First-principles data

Compound, Symmetry, Theory, Theoretical band gap [eV]
Cu2VS4, P-42m, HSE06, 0.00